Simulation summary

monoclinic Co₆HfZr₂Si₆ in C2/m, monoclinic (+0.8% isotropic strain within the (001) plane) was studied in DFT (r2SCAN), where its lattice parameter a equals 14.32 Å, its b equals 5.293 Å, its c-axis lattice parameter equals 5.435 Å, its mass per unit volume equals 7.326 g cm⁻³, its average nearest-neighbor distance equals 2.352 Å and its distance from zirconium to the closest atom in its first coordination shell equals 2.863 Å.